Simulation summary

water molecule taken up intact or as two OH groups by a loosely packed amorphous InGaZnO₄ network of density 5.24 g/cm³, at a site beside a void where it rests at charge 0 as two hydroxyls, with O bonded to Zn at 2.11 Å, In at 2.19 Å, Zn at 2.23 Å, and O bonded to Zn at 1.95 Å, Zn at 1.95 Å
functional: DD-PBE0
remark: a learned potential made the glass; not checked against measurements, and a related check on crystals missed; one site in one model
energy as two hydroxyls less that as the whole molecule: -0.23 eV

absorbed moisture (a single H2O, molecular or as two -OH groups) in amorphous indium-gallium-zinc oxide with a metal atom ratio of 1:1:2, at a site beside a void where it rests at charge 0 as two hydroxyls, with O bonded to Zn at 1.94 Å, Zn at 2.00 Å, In at 2.35 Å, and O bonded to Zn at 2.05 Å, In at 2.21 Å
functional: HISS
remark: a learned potential made the glass; not checked against measurements, and a related check on crystals missed; one site in one model; includes a lasting rearrangement of the glass
energy as two hydroxyls less that as the whole molecule: -1.09 eV